DFT results

Calculations on Mg5Al6O14 (C2/m) (compare: mixture) with RPBE yield a band gap in RPBE of 4.41 eV. With r2SCAN, we obtain for Zr6N5 (C2/m, #12) a density of 7.08 g/cm³, an energy above competing phases of 6 meV/atom, a cohesive energy of 7.06 eV/atom and a states at Fermi level of 0.41 per eV per atom. With r2SCAN, we obtain for the (0001) face of BaMgPd2O6 (P-31m, #162) (remark: may be polar) a surface energy of 1.63 J/m². With Boltzmann equation in r2SCAN+U, we obtain for MnTiO4 (Cmmm, #65) (temperature: 300) (remark: without scattering by spins) a mean lattice thermal conductivity at 300 K by the Boltzmann equation in r2SCAN+U of 24.14 W/(m K), a lattice thermal conductivity in its worst direction at 300 K by the Boltzmann equation in r2SCAN+U of 18.04 W/(m K) and a ratio of the best direction's lattice thermal conductivity to the worst's at 300 K by the Boltzmann equation in r2SCAN+U of 1.88. Calculations on WMo2B3 (Cmcm, #63) with r2SCAN+D4 yield a bulk modulus of 343 GPa. Calculations on Gd4MgRu (F-43m) with r2SCAN, with independent particles yield a film's extinction coefficient k at 193 nm of 1.67 and a film's refractive index n at 193 nm of 1.07. With r2SCAN, we obtain for Cs2HgPdF6 (Fm-3m) a shear modulus of 23 GPa and a Young's modulus of 61 GPa. With G0W0 from r2SCAN, we obtain for MgHg2 (I4/mmm) (start: r²SCAN) a quasiparticle weight Z at the Fermi level by G0W0 from r2SCAN of 0.76, a narrowing of the bands at the Fermi level by G0W0 from r2SCAN of -1 % and an occupied bandwidth by G0W0 from r2SCAN of 9.66 eV. Calculations on the (01-12) surface of CsHg2AlSe4 (P3121) with r2SCAN yield a surface energy of 0.24 J/m². With r2SCAN+rVV10, we obtain for Ba2SnSbO6 (Fm-3m, #225) a contrast of the reflectance between polarisations at 633 nm of 0 points, a mean ε2 of the transitions between bands from 800 to 2500 nm of 1.4, a mean absorption of a small sphere in water from 700 to 1350 nm of 40.3 μm² per μm³ and a mean absorption of a small sphere in water from 400 to 700 nm of 4.7 μm² per μm³. With G0W0 from r2SCAN, we obtain for Al2GeTe (I-42d, #122) a computed excess of the least direct gap over the band gap by G0W0, before the exciton of 0.00 eV. Calculations on AgCd2GaPo4 (Pmn2_1, #31) with r2SCAN yield an energy of formation of -0.25 eV per atom.